Relaxed structures from a DFT study of Se on N's site at the threading screw (c-type) dislocation in GaN (P63mc)

They can include metastable forms and reference structures, such as a clean host or a free molecule. Learned potentials proposed many of the starting structures, and made any amorphous part.

The defect in the dipole's cell (Ga336N335Se, charge +1), relaxed in r2SCAN:
672
Lattice="17.5781 -19.2567 2.5678 20.6375 19.2567 -2.5087 0 0 10.3674" pbc="T T T"
N 15.402 13.273 -1.386
N 16.973 10.525 -1.337
N 23.312 10.569 -1.305
N 24.898 13.33 -1.291
N 20.141 10.553 -1.243
N 18.552 13.311 -1.181
N 21.726 13.325 -1.158
N 23.299 16.092 -0.986
Ga 13.748 8.687 -0.917
Ga 26.518 8.735 -0.89
N 20.126 16.08 -0.937
Ga 15.355 11.427 -0.795
Ga 15.34 5.944 -0.661
Ga 24.902 6.008 -0.685
Ga 16.942 8.693 -0.683
Ga 23.322 8.736 -0.67
Ga 24.926 11.479 -0.733
Ga 20.132 8.717 -0.6
Ga 18.539 11.454 -0.615
Ga 21.732 11.471 -0.596
Ga 16.945 14.197 -0.56
Ga 18.535 5.961 -0.513
Ga 21.721 5.982 -0.519
Ga 20.136 14.208 -0.452
Ga 23.327 14.221 -0.506
Ga 23.301 3.249 -0.358
Ga 16.944 3.211 -0.332
Ga 20.128 3.226 -0.286
N 4.252 3.242 -0.249
Ga 18.537 16.946 -0.222
Ga 21.717 16.962 -0.216
Ga 12.195 0.46 0.016
Ga 15.376 0.465 -0.014
Ga 18.552 0.469 -0.004
Ga 21.71 0.484 0.001
N 32.802 3.199 0.04
N 7.497 3.23 0.057
N 9.264 0.388 0.232
Ga 2.64 2.289 0.236
Ga 23.367 -2.267 0.369
Ga 5.832 2.286 0.353
Ga 34.466 2.263 0.408
N 28.217 -3.244 0.484
Ga 13.821 -2.284 0.477
N 9.053 5.949 0.5
N 31.227 5.961 0.485
Ga 26.545 -2.25 0.602
Ga 31.246 2.216 0.699
N 29.566 3.191 0.68
N 10.619 8.702 0.694
N 29.657 8.731 0.737
Ga 24.967 -5.03 0.776
N 8.947 -3.146 0.774
N 10.739 3.213 0.804
N 7.431 -5.924 0.918
Ga 12.242 -5.022 0.906
Ga 10.633 -2.243 0.935
Ga 9.052 2.383 0.87
Ga 7.395 5.03 0.871
Ga 32.873 5.025 0.86
N 28.059 5.969 0.93
N 12.22 5.943 0.969
N 13.79 8.695 1.038
Ga 10.65 -7.768 1.141
Ga 26.556 -7.807 1.079
Ga 8.984 7.775 1.148
N 26.484 8.736 1.066
Ga 28.119 -5.07 1.19
N 31.426 -3.236 1.158
N 15.391 11.434 1.158
N 24.899 11.499 1.222
N 5.817 -3.164 1.315
N 26.417 3.244 1.317
Ga 29.708 5.031 1.321
N 15.367 5.919 1.295
N 24.877 5.985 1.269
N 16.961 8.685 1.27
N 23.303 8.733 1.283
N 18.552 11.463 1.338
Ga 29.737 -7.814 1.448
Ga 9.064 -4.983 1.361
N 13.795 3.136 1.433
Ga 10.581 5.021 1.388
N 18.543 5.934 1.441
N 21.715 5.956 1.435
N 20.132 8.71 1.353
N 21.722 11.485 1.357
N 16.978 14.219 1.393
N 23.31 14.253 1.448
Ga 7.478 -7.767 1.497
N 34.528 -3.173 1.542
Ga 29.724 -2.525 1.542
Ga 12.161 7.781 1.535
Ga 28.114 7.813 1.544
N 20.139 14.236 1.501
N 27.873 0.495 1.603
N 16.962 3.166 1.624
N 23.297 3.199 1.598
Ga 13.755 10.528 1.649
Ga 31.354 -5.104 1.695
N 7.165 -0.372 1.661
Se 29.622 -0.113 1.749
N 20.135 3.183 1.669
Ga 26.523 10.572 1.715
N 18.553 16.991 1.731
N 21.718 17.002 1.738
Ga 5.879 -5.03 1.784
N 4.173 -0.391 1.808
Ga 28.031 2.405 1.824
Ga 26.498 5.106 1.812
Ga 15.344 7.778 1.838
Ga 24.919 7.832 1.845
Ga 7.401 -2.253 1.887
N 1.042 -0.412 1.861
N 32.929 -0.37 1.906
N 36.11 -0.422 1.936
N 15.405 0.394 1.942
N 24.894 0.431 1.928
Ga 13.747 5.024 1.865
Ga 16.953 10.519 1.895
Ga 23.331 10.568 1.926
Ga 15.376 13.242 1.853
Ga 24.932 13.321 1.937
N 12.247 0.289 1.971
N 18.571 0.419 1.952
N 21.737 0.431 1.957
Ga 12.225 2.217 2.05
Ga 18.541 7.789 1.995
Ga 21.731 7.811 1.997
Ga 20.14 10.547 1.988
Ga 18.55 13.28 2.048
Ga 16.943 5.04 2.093
Ga 23.319 5.074 2.074
Ga 21.738 13.303 2.073
Ga 4.257 -2.28 2.19
Ga 32.925 -2.301 2.185
N 2.627 2.352 2.192
Ga 20.134 5.054 2.156
Ga 23.33 16.056 2.241
N 15.4 -16.03 2.323
N 18.615 -16.022 2.258
N 17.011 -2.339 2.271
N 20.2 -2.328 2.252
N 23.399 -2.322 2.329
Ga 8.807 0.343 2.307
Ga 15.372 2.286 2.312
Ga 24.892 2.333 2.262
N 5.809 2.38 2.302
Ga 20.139 16.037 2.292
N 13.833 -2.363 2.429
Ga 18.549 2.3 2.389
Ga 21.725 2.314 2.384
N 34.465 2.346 2.372
N 17.004 -13.289 2.51
N 20.215 -13.284 2.512
N 18.611 -5.073 2.479
N 21.809 -5.066 2.526
N 18.61 -10.549 2.607
N 17.011 -7.814 2.628
N 20.213 -7.808 2.613
N 15.416 -5.082 2.58
N 26.627 -2.322 2.577
Ga 2.618 0.463 2.595
Ga 5.725 0.475 2.585
N 13.793 -13.293 2.666
N 23.427 -13.289 2.69
N 15.405 -10.553 2.687
N 21.817 -10.546 2.682
N 25.008 -5.053 2.732
Ga 13.839 -0.461 2.748
Ga 16.992 -0.455 2.693
Ga 20.156 -0.447 2.693
Ga 23.314 -0.432 2.714
Ga 26.44 -0.423 2.74
Ga 34.575 0.445 2.712
Ga 37.693 0.454 2.682
N 31.295 2.469 2.692
Ga 17.025 -16.973 2.813
N 13.812 -7.817 2.795
N 23.414 -7.802 2.751
N 8.967 2.27 2.826
N 7.424 5.06 2.825
N 32.866 5.123 2.816
N 25.017 -10.551 2.914
N 12.199 -10.54 2.915
N 12.231 -5.092 2.858
N 10.678 -2.422 2.895
N 26.603 -7.798 3.035
Ga 18.607 -3.204 2.971
Ga 21.789 -3.194 3.004
Ga 31.729 0.684 2.961
Ga 4.21 3.214 2.978
Ga 15.424 -14.224 3.137
Ga 18.613 -14.219 3.065
Ga 21.797 -14.22 3.148
N 10.61 -7.772 3.098
Ga 15.439 -3.212 3.062
Ga 10.716 -0.536 3.104
N 9.032 7.766 3.105
Ga 17.019 -11.469 3.241
Ga 20.204 -11.465 3.24
Ga 17.025 -5.962 3.2
Ga 20.204 -5.954 3.177
N 28.2 -5.05 3.15
Ga 24.983 -3.172 3.171
Ga 15.431 -8.718 3.342
Ga 18.613 -8.713 3.255
Ga 21.795 -8.709 3.32
Ga 23.384 -5.946 3.304
N 9.01 -4.991 3.322
Ga 7.381 3.179 3.27
Ga 32.935 3.277 3.26
N 10.627 4.97 3.35
N 29.642 5.044 3.279
Ga 13.83 -11.465 3.393
Ga 23.385 -11.469 3.401
N 29.784 -7.801 3.404
Ga 13.852 -5.974 3.382
Ga 12.3 -3.241 3.361
Ga 24.972 -8.715 3.536
N 7.434 -7.753 3.454
N 29.932 -2.474 3.497
N 12.203 7.751 3.493
N 28.069 7.801 3.501
Ga 12.239 -8.703 3.572
Ga 26.55 -5.955 3.607
N 31.42 -5.098 3.645
N 13.79 10.526 3.604
Ga 10.651 -11.463 3.687
Ga 10.655 -5.932 3.725
N 5.846 -4.979 3.742
Ga 28.176 -3.223 3.732
Ga 8.98 5.923 3.724
Ga 31.295 5.964 3.714
N 26.488 10.568 3.67
N 7.43 -2.171 3.846
N 27.98 2.282 3.773
N 13.794 4.984 3.822
N 26.46 5.057 3.766
N 15.376 7.762 3.793
N 24.893 7.812 3.798
N 16.967 10.533 3.848
N 15.381 13.297 3.804
Ga 9.064 -8.691 3.902
Ga 28.147 -8.72 3.869
Ga 29.651 3.229 3.89
N 18.552 7.779 3.947
N 21.723 7.798 3.949
Ga 10.571 8.693 3.921
N 20.139 10.553 3.941
N 23.312 10.567 3.879
N 24.897 13.33 3.893
Ga 29.746 -5.978 4.04
Ga 9.081 -3.164 3.979
N 12.24 2.175 3.994
Ga 10.564 3.135 3.997
N 16.964 5.011 4.046
N 23.301 5.044 4.027
Ga 29.702 8.728 3.965
N 18.55 13.31 4.002
N 21.724 13.325 4.027
Ga 7.48 -5.928 4.146
N 32.989 -2.274 4.133
N 4.258 -2.232 4.146
N 20.136 5.028 4.108
N 24.871 2.289 4.213
Ga 12.152 5.928 4.196
Ga 28.107 5.982 4.159
N 20.122 16.082 4.247
N 23.297 16.093 4.197
Ga 29.857 -0.688 4.262
N 15.379 2.245 4.265
N 18.553 2.264 4.343
N 21.722 2.276 4.337
Ga 13.748 8.692 4.266
Ga 26.519 8.734 4.294
Ga 31.396 -3.327 4.421
Ga 15.346 11.443 4.388
Ga 5.901 -3.175 4.541
N 2.654 0.503 4.547
N 5.853 0.536 4.517
Ga 26.497 3.268 4.549
Ga 15.341 5.946 4.522
Ga 24.912 5.998 4.501
Ga 16.939 8.698 4.5
Ga 23.324 8.733 4.514
Ga 24.926 11.479 4.451
N 16.972 -0.492 4.647
N 20.151 -0.483 4.647
N 37.691 0.493 4.634
Ga 20.132 8.717 4.584
Ga 18.538 11.454 4.569
Ga 21.731 11.471 4.588
Ga 16.941 14.197 4.624
N 13.773 -0.511 4.704
N 23.309 -0.477 4.666
N 26.415 -0.459 4.691
N 34.529 0.483 4.665
Ga 13.739 3.197 4.656
Ga 18.536 5.962 4.671
Ga 21.725 5.981 4.666
Ga 20.133 14.209 4.732
Ga 23.326 14.222 4.677
N 17.019 -16.917 4.771
Ga 34.538 -3.246 4.763
N 31.4 0.43 4.793
Ga 23.314 3.249 4.827
N 18.597 -3.228 4.925
Ga 7.51 -0.404 4.901
Ga 28.024 0.528 4.865
N 4.254 3.242 4.935
Ga 16.947 3.211 4.851
Ga 20.134 3.226 4.898
N 18.61 -14.173 5.019
N 15.39 -3.233 5.018
N 21.802 -3.223 4.961
Ga 4.267 -0.45 5.043
Ga 18.529 16.949 4.962
Ga 21.714 16.963 4.968
N 15.413 -14.175 5.093
N 21.805 -14.166 5.101
N 20.211 -5.964 5.131
N 25.015 -3.216 5.133
Ga 1.076 -0.463 5.093
N 10.464 -0.407 5.085
N 17.01 -11.439 5.194
N 20.211 -11.437 5.193
N 18.611 -8.702 5.208
N 17.005 -5.966 5.154
Ga 32.986 -0.546 5.167
Ga 36.123 -0.48 5.172
Ga 12.196 0.461 5.2
Ga 15.379 0.466 5.17
Ga 18.558 0.47 5.181
Ga 21.726 0.485 5.186
Ga 24.869 0.523 5.154
N 7.498 3.23 5.241
N 32.843 3.237 5.217
N 13.812 -11.427 5.348
N 15.407 -8.699 5.296
N 21.816 -8.704 5.274
N 13.795 -5.962 5.337
N 23.419 -5.963 5.261
N 12.165 -3.207 5.324
N 23.412 -11.448 5.355
N 9.264 0.388 5.416
Ga 2.643 2.289 5.421
Ga 15.444 -16.049 5.55
Ga 18.617 -16.046 5.486
N 12.199 -8.698 5.528
N 25.016 -8.718 5.491
Ga 17.003 -2.285 5.5
Ga 20.188 -2.279 5.48
Ga 5.833 2.286 5.537
N 10.609 -11.454 5.644
N 26.619 -5.957 5.564
Ga 23.373 -2.264 5.553
Ga 34.484 2.268 5.599
Ga 17.024 -13.295 5.739
Ga 20.201 -13.293 5.742
N 10.59 -5.933 5.684
Ga 18.609 -5.034 5.709
N 28.252 -3.171 5.678
Ga 13.822 -2.284 5.661
N 9.053 5.948 5.683
N 31.236 5.967 5.673
Ga 18.612 -10.541 5.837
N 28.198 -8.729 5.826
Ga 20.204 -7.787 5.843
Ga 15.425 -5.037 5.81
Ga 21.794 -5.03 5.755
Ga 26.555 -2.253 5.789
N 29.59 3.216 5.836
Ga 13.855 -13.273 5.894
Ga 23.38 -13.302 5.917
Ga 15.433 -10.535 5.918
Ga 21.795 -10.542 5.912
N 9.02 -8.695 5.858
Ga 17.021 -7.787 5.859
Ga 31.284 2.316 5.895
N 10.619 8.7 5.877
N 29.657 8.732 5.921
Ga 13.834 -7.787 6.025
Ga 23.389 -7.788 5.98
N 29.791 -5.957 5.994
Ga 24.973 -5.021 5.962
N 8.947 -3.145 5.958
N 10.74 3.212 5.988
Ga 24.979 -10.557 6.142
Ga 12.242 -10.535 6.142
N 7.43 -5.923 6.102
Ga 12.243 -5.021 6.089
Ga 10.633 -2.243 6.119
Ga 9.052 2.383 6.054
Ga 7.395 5.03 6.055
Ga 32.889 5.043 6.059
N 28.066 5.968 6.115
N 12.22 5.942 6.152
N 13.791 8.693 6.222
N 26.485 8.734 6.249
Ga 10.65 -7.766 6.325
Ga 26.565 -7.791 6.261
Ga 8.984 7.774 6.331
N 15.39 11.437 6.34
Ga 28.147 -5.013 6.371
N 31.374 -3.169 6.358
N 24.899 11.498 6.406
Ga 9.064 -4.982 6.545
N 5.816 -3.164 6.499
N 26.488 3.181 6.503
Ga 29.712 5.034 6.508
N 15.369 5.918 6.479
N 24.896 5.962 6.454
N 16.962 8.685 6.453
N 20.135 8.707 6.537
N 23.309 8.725 6.467
N 18.553 11.463 6.522
N 21.724 11.481 6.541
Ga 29.737 -7.8 6.631
N 13.797 3.135 6.617
Ga 10.582 5.021 6.572
N 18.547 5.933 6.625
N 21.724 5.95 6.62
N 16.978 14.221 6.577
N 23.31 14.253 6.632
Ga 7.478 -7.766 6.681
N 34.527 -3.178 6.72
Ga 29.729 -2.216 6.748
Ga 12.162 7.781 6.718
Ga 28.114 7.811 6.729
N 20.139 14.235 6.684
N 7.165 -0.371 6.845
N 16.966 3.165 6.808
N 23.324 3.186 6.783
Ga 13.757 10.527 6.832
Ga 31.326 -5.052 6.877
N 28.251 0.367 6.868
N 20.145 3.18 6.853
Ga 26.523 10.57 6.898
N 18.551 16.988 6.915
N 21.717 17.001 6.922
Ga 5.879 -5.029 6.968
N 1.034 -0.411 7.047
N 4.17 -0.391 6.992
Ga 28.122 2.309 7.002
Ga 13.748 5.024 7.048
Ga 26.521 5.067 6.987
Ga 15.345 7.777 7.021
Ga 24.926 7.818 7.026
Ga 15.374 13.246 7.028
Ga 7.4 -2.252 7.071
N 32.926 -0.403 7.101
N 36.086 -0.417 7.127
N 15.408 0.393 7.125
N 18.58 0.418 7.136
N 21.762 0.425 7.141
N 24.955 0.414 7.11
Ga 16.953 10.52 7.077
Ga 23.334 10.563 7.109
Ga 24.932 13.32 7.121
N 29.543 -0.273 7.194
N 12.248 0.289 7.155
Ga 12.227 2.217 7.233
Ga 18.543 7.788 7.178
Ga 21.735 7.807 7.18
Ga 20.141 10.545 7.172
Ga 18.549 13.281 7.231
Ga 16.945 5.039 7.276
Ga 20.138 5.051 7.339
Ga 23.329 5.064 7.257
Ga 21.738 13.301 7.256
N 18.619 -16.02 7.442
Ga 4.255 -2.28 7.374
N 20.204 -2.328 7.435
Ga 32.918 -2.319 7.374
Ga 24.927 2.316 7.445
N 2.624 2.351 7.376
Ga 23.329 16.056 7.425
N 15.411 -16.026 7.507
N 17.013 -2.338 7.455
N 23.408 -2.327 7.512
Ga 8.807 0.343 7.491
Ga 15.375 2.286 7.495
N 5.808 2.38 7.486
Ga 20.138 16.037 7.474
N 13.834 -2.363 7.612
Ga 18.555 2.299 7.572
Ga 21.739 2.31 7.567
N 34.451 2.335 7.557
N 17.008 -13.287 7.693
N 20.216 -13.283 7.696
N 18.612 -5.072 7.662
N 21.809 -5.066 7.71
N 18.611 -10.548 7.79
N 17.012 -7.812 7.812
N 20.213 -7.808 7.797
N 15.417 -5.081 7.764
N 26.638 -2.367 7.762
Ga 2.613 0.462 7.779
Ga 5.723 0.474 7.769
N 13.803 -13.281 7.851
N 23.427 -13.29 7.874
N 15.408 -10.548 7.872
N 21.817 -10.547 7.866
N 23.413 -7.804 7.934
N 25.005 -5.058 7.917
Ga 13.841 -0.461 7.931
Ga 16.997 -0.455 7.876
Ga 26.53 -0.457 7.881
Ga 20.168 -0.447 7.875
Ga 23.347 -0.436 7.897
Ga 34.518 0.439 7.91
Ga 31.408 0.539 7.858
Ga 37.676 0.453 7.865
N 31.242 2.425 7.853
Ga 17.032 -16.971 8
N 13.813 -7.816 7.978
N 12.231 -5.091 8.041
N 8.966 2.27 8.01
N 7.423 5.059 8.008
N 32.853 5.077 8.014
N 25.016 -10.554 8.097
N 12.202 -10.536 8.098
N 10.678 -2.422 8.078
Ga 18.615 -14.218 8.249
N 26.6 -7.806 8.216
Ga 15.44 -3.211 8.245
Ga 18.61 -3.203 8.154
Ga 21.793 -3.193 8.188
Ga 4.208 3.213 8.162
Ga 15.429 -14.22 8.322
Ga 21.797 -14.22 8.332
N 10.61 -7.771 8.282
N 28.2 -5.075 8.328
Ga 10.717 -0.536 8.287
N 9.03 7.763 8.289
Ga 17.021 -11.467 8.425
Ga 20.204 -11.465 8.424
Ga 18.614 -8.712 8.439
Ga 17.025 -5.96 8.384
Ga 20.204 -5.954 8.36
Ga 24.985 -3.178 8.364
Ga 32.885 3.201 8.446
Ga 15.432 -8.715 8.527
Ga 21.795 -8.71 8.503
Ga 23.382 -5.949 8.488
N 9.01 -4.991 8.506
Ga 12.301 -3.241 8.545
Ga 7.38 3.178 8.454
N 10.626 4.968 8.533
N 29.632 5.032 8.471
Ga 13.835 -11.459 8.58
Ga 23.384 -11.47 8.584
N 7.434 -7.753 8.638
N 29.785 -7.805 8.588
Ga 13.852 -5.973 8.565
Ga 24.97 -8.719 8.718
N 29.907 -2.458 8.706
N 12.203 7.748 8.676
N 28.068 7.801 8.685
Ga 12.24 -8.7 8.756
Ga 26.548 -5.964 8.782
N 31.412 -5.091 8.826
N 13.793 10.52 8.788
Ga 10.652 -11.459 8.871
Ga 10.655 -5.932 8.909
N 5.846 -4.979 8.926
Ga 28.18 -3.253 8.885
N 26.447 5.07 8.94
Ga 8.979 5.921 8.908
Ga 31.29 5.95 8.895
N 26.488 10.568 8.853
N 7.43 -2.171 9.03
N 27.926 2.311 8.955
N 13.793 4.983 9.005
N 15.377 7.76 8.977
N 24.89 7.817 8.979
Ga 9.064 -8.69 9.086
Ga 28.147 -8.722 9.052
Ga 29.626 3.217 9.086
N 18.553 7.776 9.13
N 21.722 7.798 9.133
Ga 10.57 8.688 9.105
Ga 29.702 8.725 9.148
Ga 29.747 -5.983 9.222
Ga 9.081 -3.164 9.162
N 12.239 2.174 9.178
Ga 10.563 3.134 9.18
N 16.963 5.01 9.23
N 23.297 5.044 9.21
Ga 7.48 -5.928 9.329
N 32.991 -2.282 9.318
N 4.258 -2.232 9.329
Ga 29.694 -0.644 9.265
N 20.134 5.027 9.291
Ga 28.099 5.983 9.342
N 15.377 2.244 9.449
N 24.853 2.282 9.397
Ga 12.151 5.925 9.38
N 18.549 2.263 9.526
N 21.712 2.275 9.519
Ga 31.392 -3.312 9.581
Ga 5.9 -3.175 9.724
N 2.651 0.503 9.73
N 5.852 0.537 9.701
Ga 26.455 3.298 9.73
N 16.967 -0.494 9.83
N 20.14 -0.486 9.828
N 23.28 -0.485 9.847
N 26.334 -0.51 9.829
N 31.33 0.386 9.786
N 37.683 0.491 9.818
Ga 13.738 3.197 9.84
N 13.771 -0.511 9.887
N 34.507 0.476 9.862
N 17.012 -16.918 9.956
Ga 34.534 -3.242 9.95
Ga 27.887 0.575 9.953
N 18.594 -3.23 10.109
N 21.796 -3.227 10.144
Ga 7.509 -0.403 10.084
N 18.607 -14.175 10.203
N 15.389 -3.235 10.201
Ga 4.266 -0.449 10.226
N 15.408 -14.182 10.277
N 21.803 -14.167 10.285
N 17.003 -5.968 10.338
N 20.208 -5.966 10.314
N 25.007 -3.228 10.324
Ga 1.07 -0.463 10.274
Ga 32.902 -0.507 10.272
Ga 36.107 -0.482 10.346
N 10.463 -0.407 10.268
Ga 24.837 0.511 10.333
N 17.007 -11.443 10.378
N 20.209 -11.438 10.377
N 18.609 -8.704 10.392
N 23.413 -5.969 10.444
N 23.409 -11.452 10.538
N 13.806 -11.442 10.534
N 15.404 -8.705 10.48
N 21.813 -8.706 10.457
N 13.794 -5.964 10.521
N 12.164 -3.208 10.508
Ga 15.429 -16.057 10.733
Ga 18.611 -16.048 10.67
N 12.198 -8.702 10.712
N 25.009 -8.727 10.674
N 26.602 -5.984 10.742
Ga 17.001 -2.286 10.684
Ga 20.184 -2.281 10.663
N 10.608 -11.463 10.828
Ga 17.018 -13.3 10.923
Ga 20.199 -13.295 10.925
N 10.59 -5.935 10.868
Ga 18.606 -5.036 10.893
Ga 21.79 -5.033 10.939
Ga 18.609 -10.544 11.021
N 9.02 -8.698 11.041
N 28.195 -8.736 11.009
Ga 17.018 -7.791 11.043
Ga 20.202 -7.789 11.027
Ga 15.423 -5.039 10.994
Ga 13.841 -13.296 11.078
Ga 23.378 -13.304 11.1
Ga 15.427 -10.544 11.102
Ga 21.793 -10.545 11.095
Ga 13.833 -7.79 11.209
Ga 23.385 -7.792 11.164
N 29.791 -5.972 11.182
Ga 24.975 -10.562 11.326
Ga 12.24 -10.542 11.326
